Simulation summary

With r2SCAN+rVV10, we obtain for the reaction Mg-O + H2 → Mg-H + H-O of one molecule with one Mg-O bond in MgSiO3 in the amorphous state (lowest value found among bonds of this type) (remark: barely checked against measurements; a learned potential made the glass; probably about 0.2 eV too low, to judge by coupled cluster on molecules; the search is unsure in glasses with a metal; includes a lasting rearrangement of the glass; a higher saddle may lie on the way) a barrier height ΔE‡ relative to the infinitely separated molecule and glass of 1.21 eV.